Calculated properties

1. CdCu2GeS2Te2 (space group C2, #5): DFT-r2SCAN volume 23.9 Å³/atom
2. SrLaCo2N2 (space group P-4m2): DFT-HSE06 (remark: doubtful: a missing or small moment may come from starting with too little spin, or none) bulk modulus 127 GPa
3. IrTi3Sc2 (space group R-3m, #166): SCAN+rVV10 formation energy -0.42 eV/atom
4. chalcopyrite AlLiTe2: DFT-r2SCAN lowest optical phonon at the zone centre (negative if imaginary) 54.53 cm⁻¹, mean lattice thermal conductivity at 300 K 6.899 W/(m K), lattice thermal conductivity across the c axis at 300 K 6.156 W/(m K), lattice thermal conductivity along the c axis at 300 K 8.385 W/(m K), mean lattice thermal conductivity at 300 K with a single isotope of each element 7.192 W/(m K)
5. CdBaH2O2At2 (space group Cm, #8): DFT-PBEsol computed band gap 1.88 eV
6. VLa2CaO6 (space group R-3, #148): DFT-r2SCAN volume 13.3 Å³/atom
7. HfTa3Nb2Au2 (space group I4mm): PET-OMat-S (machine-learned potential) formation energy -0.12 eV/atom
8. CuGdO2 (space group P6_3/mmc, #194), at 3 GPa: PET-OMat-S (machine-learned potential) (remark: without LO-TO splitting) highest zone-center phonon 720 cm-1